Calculated properties

Calculations on F on O's site in amorphous In-Ga oxide (In:Ga = 3:1) (at an O site originally bonded to Ga at 1.82 Å, In at 2.23 Å, In at 2.24 Å) with DD-PBE0 (remark: a learned potential made the glass; not checked against measurements; one site in one model) yield a Fermi level, counted upwards from the conduction band minimum, at which the ion takes two electrons and parts into a neutral O vacancy and a distant ion (charge +1) of 0.66 eV.

With HISS, we obtain for low-density amorphous InGaZnO4 (4.75 g/cm³) with one O atom replaced by F (O site with d(O–Ga) = 1.82 Å and d(O–In) = 2.06, 2.11 Å in the defect-free cell) (remark: a learned potential made the glass; not checked against measurements; one site in one model) a Fermi level, counted upwards from the conduction band minimum, at which the ion takes two electrons and parts into a neutral O vacancy and a distant ion (charge +1) of 0.05 eV.